Simulation summary

At the PBEsol level, rhombohedral ScIn₂AlN₄ [R3̄m, rhombohedral] shows a θD from elastic constants of 621.0 K. At the PBEsol level, orthorhombic Mg₄SeTe₃ [Cmmm, orthorhombic] shows a θD from elastic constants of 308.4 K.